{"compound": "Ta₂Nb₂Pd", "space_group": "No. 69", "method": "r2SCAN meta-GGA", "reflectance at 450 nm [%]": 53, "reflectance at 550 nm [%]": 59, "reflectance at 633 nm [%]": 63, "reflectance at 650 nm [%]": 63}
{"compound": "Mg₄Pt₂InGa", "space_group": "No. 187", "method": "r2SCAN meta-GGA", "reflectance at 450 nm [%]": 47, "reflectance at 550 nm [%]": 55, "reflectance at 633 nm [%]": 52, "reflectance at 650 nm [%]": 52}
{"compound": "TiRhCu", "space_group": "No. 15", "method": "r2SCAN meta-GGA", "reflectance at 450 nm [%]": 56, "reflectance at 550 nm [%]": 55, "reflectance at 633 nm [%]": 56, "reflectance at 650 nm [%]": 55}
{"compound": "IrAuZn2", "space_group": "P4/mmm", "method": "r2SCAN meta-GGA", "reflectance at 450 nm [%]": 49, "reflectance at 550 nm [%]": 61, "reflectance at 633 nm [%]": 64, "reflectance at 650 nm [%]": 64}
{"compound": "Pt2CuGe4", "space_group": "R-3m", "method": "r2SCAN meta-GGA", "reflectance at 450 nm [%]": 61, "reflectance at 550 nm [%]": 58, "reflectance at 633 nm [%]": 66, "reflectance at 650 nm [%]": 68}
{"compound": "VCoIrZn", "space_group": "No. 216", "method": "r2SCAN meta-GGA", "reflectance at 450 nm [%]": 59, "reflectance at 550 nm [%]": 64, "reflectance at 633 nm [%]": 60, "reflectance at 650 nm [%]": 59}
{"compound": "Ti2Ru5GeB2", "space_group": "P4/mbm", "method": "r2SCAN meta-GGA", "reflectance at 450 nm [%]": 52, "reflectance at 550 nm [%]": 54, "reflectance at 633 nm [%]": 55, "reflectance at 650 nm [%]": 55}
{"compound": "SrCa₈Pd₆", "space_group": "No. 148", "method": "r2SCAN meta-GGA", "reflectance at 450 nm [%]": 43, "reflectance at 550 nm [%]": 52, "reflectance at 633 nm [%]": 61, "reflectance at 650 nm [%]": 62}
{"compound": "NbAl", "space_group": "No. 123", "method": "r2SCAN meta-GGA", "reflectance at 450 nm [%]": 45, "reflectance at 550 nm [%]": 54, "reflectance at 633 nm [%]": 58, "reflectance at 650 nm [%]": 59}
{"compound": "RhAu₃Zn₄", "space_group": "No. 123", "method": "r2SCAN meta-GGA", "reflectance at 450 nm [%]": 57, "reflectance at 550 nm [%]": 71, "reflectance at 633 nm [%]": 75, "reflectance at 650 nm [%]": 76}
{"compound": "Zr₈C₅N₃", "space_group": "No. 166", "method": "r2SCAN meta-GGA", "reflectance at 450 nm [%]": 34, "reflectance at 550 nm [%]": 25, "reflectance at 633 nm [%]": 21, "reflectance at 650 nm [%]": 22}
{"compound": "SrMg₄Pd₂", "space_group": "No. 136", "method": "r2SCAN meta-GGA", "reflectance at 450 nm [%]": 60, "reflectance at 550 nm [%]": 69, "reflectance at 633 nm [%]": 72, "reflectance at 650 nm [%]": 74}
{"compound": "LaAlGe", "space_group": "No. 194", "method": "r2SCAN meta-GGA", "reflectance at 450 nm [%]": 42, "reflectance at 550 nm [%]": 45, "reflectance at 633 nm [%]": 50, "reflectance at 650 nm [%]": 53}
{"compound": "Ca₂Au₃Ga₄Sb", "space_group": "No. 115", "method": "r2SCAN meta-GGA", "reflectance at 450 nm [%]": 58, "reflectance at 550 nm [%]": 54, "reflectance at 633 nm [%]": 60, "reflectance at 650 nm [%]": 60}
{"compound": "TaRhP", "space_group": "Pnma", "method": "r2SCAN meta-GGA", "reflectance at 450 nm [%]": 49, "reflectance at 550 nm [%]": 51, "reflectance at 633 nm [%]": 53, "reflectance at 650 nm [%]": 53}
{"compound": "Sr₂PtP₂", "space_group": "No. 12", "method": "r2SCAN meta-GGA", "reflectance at 450 nm [%]": 32, "reflectance at 550 nm [%]": 31, "reflectance at 633 nm [%]": 35, "reflectance at 650 nm [%]": 36}